Within r2SCAN meta-GGA, the (001) surface of Sc3Zr2Co2 (C2/m) (ending in Sc over Co) is found to have a WF of 2.87 eV.
Within HSE06 hybrid DFT, the (102) surface of BaZnAsF (P4/nmm) (ending in ZnF over BaAs, from the bulk band edges) is found to have a valence band maximum below the vacuum level of 3.72 eV.
Within r2SCAN meta-GGA, a self-trapped electron in Sc11Nb3O24 (P1) is found to have a self-trapping energy of 0.76 eV, a level position below the CBM of 1.56 eV and a strain energy of the distorted lattice of 0.80 eV.
A random alloy of YxSc1−xVO4 (x = 0.75) (#88) was studied in r2SCAN meta-GGA, where its average volume per atom equals 11.4 Å3/atom.
the Ba3Sc4O9 (01-12) surface (#148) (terminated by half a layer of BaO over O, from the bulk band edges) was studied in HSE06 hybrid DFT, where its CBM depth below vacuum equals -0.08 eV.
N replacing S in BiIrS (#198) (under the most favorable growth conditions for the defect) was studied in r2SCAN with HSE06 band edges, where its ΔHf (EF = E_VBM + Eg/2) equals 3.65 eV.
PaPuBr5 (P21/m) was studied in r2SCAN+rVV10, where its Pa–Br nearest-neighbor distance equals 2.93 Å and its Pu–Br nearest-neighbor distance equals 2.98 Å.
Within HSE06 hybrid DFT, a Zn antisite on the Pt site in Ba3ZnPtO6 (#167) (remark: further charges may be stable) is found to have a (0/−) level relative to the valence band maximum of 0.70 eV, a (0/−) level's depth below the conduction band minimum of 3.62 eV, a (−/2−) level relative to the valence band maximum of 0.79 eV and a (−/2−) level's depth below the conduction band minimum of 3.52 eV.